Computed values

- Cl-terminated Si(100)-(2×1), one Cl per dimer atom, etch step (*Si)2(*SiCl)Si• + IF5(g) → (*Si)2(*SiCl)SiF + IF4(g) (the dangling bond taking F from IF5), 1.18 nm² surface cell: r2SCAN+rVV10 (remark: not checked against measurements) adsorption energy before reaction (negative if bound) -0.28 eV, reaction energy (from the separated reactants to the separated products) -1.72 eV
- (101) surface of α-cristobalite SiO2 with a single-silanol density of 4.9 nm⁻², etch step (*O)3SiBr + HF(g) → (*O)3SiF + HBr(g) (HF replacing Br), 1.63 nm² surface cell: rev-vdW-DF2//r2SCAN+rVV10 (remark: not checked against measurements) adsorption energy before reaction (negative if bound) -0.51 eV, reaction energy (from the separated reactants to the separated products) -0.51 eV, reaction energy (from the separated reactants to the adsorbed products, before desorption) -0.79 eV, desorption energy of the gaseous product 0.28 eV
- otherwise H-covered Ge(001)-2×1, reaction PH3(g) → PH2* + H* (dissociative adsorption) at the two atoms of one dimer (bare Ge and bare Ge), 2.56 nm² cell: HSE06-D3(BJ)//r2SCAN+rVV10 with a ωB97M-V cluster correction (remark: not checked against measurements) adsorption energy before reaction (negative if bound) -0.98 eV, reaction energy (from the separated reactants to the product) -1.79 eV
- clean Si(001)-2x1, Ge top layer, reaction SiH3CH3(g) → SiH2CH3* + H* (dissociative adsorption) at the two atoms of one dimer (bare Ge and bare Ge), 2.36 nm² surface cell: rev-vdW-DF2//r2SCAN+rVV10 (remark: not checked against measurements) adsorption energy before reaction (negative if bound) -0.45 eV, reaction energy (from the separated reactants to the product) -1.36 eV